Calculated properties

compound	symmetry	case	method	remark	substitutional energy [eV]
Fe4Ni3Pt	P4/mmm	substitutional manganese on the nickel site (MnNi) (site 1 of 3), 1-in-12 replacement	DFT (r2SCAN)	-	0.65
NaTl2AlF6	Fm-3m	Hg substituting for Tl, 1 in 8	DFT (r2SCAN)	-	2.49
Pb2Se3Tl2	P-1	substitutional indium on the lead site (InPb), 1-in-8 replacement	PET-OMat-S (machine-learned potential)	-	0.35
Cu3Se3Y	R-3	substitutional zinc on the copper site (ZnCu), 1-in-12 replacement	PET-OMat-S (machine-learned potential)	-	0.28
HfSi2	C2/c	substitutional lead on the silicon site (PbSi) (next to 6 Hf and 2 Si), 1-in-20 replacement	hybrid DFT (HSE06)	-	2.45
Ba2CaSe4Sr	P2/m	substitutional sulfur on the selenium site (SSe) (next to 3 Ba, 2 Ca and 1 Sr), 1-in-24 replacement	DFT-PBEsol	-	-0.16
Sc4BBi2	I4/mmm	Sn substituting for Bi, 1 in 10	N12	doubtful: it includes the strain energy of another functional's geometry	-0.13
BaIr2Sn2	Cmme	substitutional germanium on the tin site (GeSn) (4-fold site), 1-in-12 replacement	vdW-DF-cx	doubtful: it includes the strain energy of another functional's geometry	-0.07
A15 Nb3Si	Pm-3n	substitutional platinum on the niobium site (PtNb), 1-in-24 replacement	DFT-PBEsol	-	-1.24
HgZn4Te5	I-4m2	Bi substituting for Te (site 1 of 3), 1 in 25	DFT-PBEsol	-	1.88
Sn2TiO4	P42/mbc	Tl substituting for Sn, 1 in 8	DFT (r2SCAN)	-	1.24
Au3InMg2Y3	Cm	substitutional gallium on the gold site (GaAu) (next to 2 In, 4 Mg and 3 Y), 1-in-9 replacement	PET-OMat-S (machine-learned potential)	-	0.78